compound, system, functional, remark, total electron-impact ionization cross section at 8 eV [Å²], total electron-impact ionization cross section at 10 eV [Å²], total electron-impact ionization cross section at 12 eV [Å²], total electron-impact ionization cross section at 15 eV [Å²], total electron-impact ionization cross section at 20 eV [Å²], total electron-impact ionization cross section at 30 eV [Å²]
gaseous Mo(CO)4(PMe3), name: tetracarbonyl(trimethylphosphine)molybdenum, binary-encounter-Bethe (BEB) theory on G0W0 levels//ωB97X-D3(BJ), not checked against measurements, 0.330, 1.59, 2.99, 5.50, 12.3, 22.1
gaseous Ti(NEtMe), name: (ethylmethylamido)titanium, binary-encounter-Bethe (BEB) theory on G0W0 levels//ωB97X-D3(BJ), not checked against measurements; a ground state's spin is unsure, 0.762, 1.98, 3.12, 5.11, 8.70, 13.4